When Hf5TiN6 (space group P4/mmm) (+2% uniaxial strain along [100], other dimensions held) is calculated with DFT-PBEsol, the average nearest-neighbour interatomic distance is 2.205 Å, the d_min(Hf–first shell) is 2.138 Å and the d_max from Hf to its first coordination shell is 2.290 Å.
When Ru₆NbAl (space group #123) (+2.4% biaxial strain in the (001) plane) is calculated with DFT-PBEsol, the mean atomic volume is 14.1 Å3/atom.